Within r²SCAN+rVV10//rev-vdW-DF2, the reaction cod* → cyclo[CH2CH2CHCHCH2CHCHCH]* + H* on Si-terminated PtSi(011) (axes b < a < c) (cod: 1,5-cyclooctadiene) (remark: not checked against measurements; the surface itself rearranges) is found to have a ΔrE for separately adsorbed species of -0.61 eV.
GaN in the sodium chloride structure with Zn occupying 6.25% of the cation positions and 2.08% of the N positions left vacant to balance the charge (unstressed, disorder represented by a single Ga₄₅Zn₃N₄₇ quasirandom cell) was studied in r2SCAN (remark: the same calculation in r2SCAN+rVV10 missed its lab check), where its energy relative to the wurtzite phase equals 854.8 meV per formula unit.
the gas-phase fragmentation [BF(OH₂)]⁺ → [BF]⁺ + H₂O was studied in ωB97M-V//ωB97X-D3(BJ) (remark: not checked against measurements), where its E_diss at 0 K equals 3.05 eV.
Within PBEsol, V_Mo on the bcc Mo(111) surface (unreconstructed surface) (remark: not checked against measurements; this ideal face wouldn't be stable in equilibrium) is found to have an E_form vs. bulk of 0.65 eV.